IrMo2O6 in P42/mnm | r2SCAN meta-GGA | largest site-resolved magnetic moment 0.29 μB | μ_0M 0.12 T | absolute value of the spin polarization at E_F 96 % | energetic preference for ferromagnetism over the lowest-lying alternative ordering 5.7 meV per magnetic atom
Mo2Mn6Si2B3 in Pmmn | r2SCAN meta-GGA | volume 11.5 Å³ per atom